[r²SCAN with HSE06 band edges] wurtz-kesterite Li₂ZnSnSe₄, Cu_Zn, at the chemical potential limit most favorable to the defect: formation energy with Fermi level at valence band top (charge +1) = 0.23 eV, formation energy with Fermi level at valence band top (charge 0) = 0.43 eV, formation energy with Fermi level at valence band top (charge -1) = 1.57 eV
[DD-RSH-CAM] MgZnSeS in R3m, Zn vacancy (remark: further charges may be stable): transition level above valence band (-1/-2) = 1.59 eV, transition level below conduction band (-1/-2) = 2.27 eV
[r²SCAN] β-BaCu₄S₃, (100) surface plane, BaCu₄S₃-terminated, with BaCu₄S₃ beneath: outer atoms move out from slab middle (Ba) = 0.12 Å
[r²SCAN with HSE06 band edges] ZnMo₂O₇ in P2₁, No. 4, Mo_Zn: transition level above valence band (+1/0) = 3.80 eV, transition level below conduction band (+1/0) = 1.06 eV, transition level above valence band (0/-1) = 4.25 eV, transition level below conduction band (0/-1) = 0.61 eV
[r²SCAN] Ca₅MgZn₂ in I4/mcm, No. 140, (110) surface plane, terminated by half a layer of Ca₂Mg₂, with 2 Ca beneath: tensile surface stress averaged over directions = 0.3 N/m
[HSE06] low quartz (silicon dioxide), (S_O–Oᵢ) defect complex (remark: S_O–O_i(+2) has rearranged away from the named sites; the host may rearrange around S_O–O_i(+2)): net spin moment (charge +2) = 0 μB
[r²SCAN+rVV10] BiIn2GaS6 in P21/m, (20-1) surface, ending in S over BiS, from the bulk band edges: ionization potential = 6.30 eV
[r²SCAN with HSE06 band edges] Sr₆Y₂Al₄O₁₅ in C2, No. 5, V_Sr, Wyck. 4c, x/a = 0.16, y/b = 0.56, z/c = 0.97 (remark: further charges may be stable): transition level above valence band (-1/-2) = 1.67 eV, transition level below conduction band (-1/-2) = 4.06 eV
[DD-RSH-CAM] CuGaTeSe in Cc, No. 9, V_Se: transition level above valence band (+2/0) = 0.11 eV, transition level below conduction band (+2/0) = 1.65 eV, transition level above valence band (0/-1) = 0.93 eV, transition level below conduction band (0/-1) = 0.82 eV, transition level above valence band (-1/-2) = 1.19 eV, transition level below conduction band (-1/-2) = 0.57 eV
[r²SCAN+rVV10] GdScCl₆ in C2, No. 5: layer net moment = 7 μB per formula unit, layer thickness between outermost nuclei = 2.89 Å, layer spacing in the crystal = 5.88 Å, shortest contact between layers = 3.59 Å
[r²SCAN+rVV10 with HSE06 band edges] Ag₂Ga₂TeSe₃ in C2, No. 5, N_Se, 2b site (0, 0.26, 0.5), under growth conditions most favorable to the defect: formation energy with Fermi level at valence band top (charge 0) = 2.96 eV, formation energy with Fermi level at valence band top (charge -1) = 2.99 eV
[r²SCAN] La3GaOS5 in Pnma, (101) surface, ending in LaGaS2 over S: filled surface states above valence top = 0.35 eV, empty surface states below conduction bottom = 1.04 eV, tensile surface stress averaged over directions = -0.1 N/m